Computed values

crystal	symmetry	theory	phonon resistivity ρ$_{ph}$ perpendicular to c at T = 300 K [micro-ohm cm]	c-axis resistivity due to electron-phonon scattering at 300 K [micro-ohm cm]	λ	mean free path l$_e$ of conduction electrons at 300 K [nm]
tetragonal La$_2$Cu$_2$GeSi	P4mm	DFT-r2SCAN	49.37	227.6	0.259	7.036